DFT results

r2SCAN+D4 run on Se₂F (space group No. 12) (remark: doubtful: it includes the strain energy of another functional's geometry) finished: ΔEf = -0.58 eV atom⁻¹
DFT-LDA run on intermetallic Ti₄RuPd (space group No. 123) finished: ΔEf = -0.51 eV atom⁻¹
MS1 run on NbCrBa₂S₄O₂ (space group No. 139) (remark: not the ground state) finished: ΔEf = -1.89 eV atom⁻¹
r2SCAN meta-GGA run on Al₇P₄As₂Sb (space group No. 160) finished: ΔEf = -0.61 eV atom⁻¹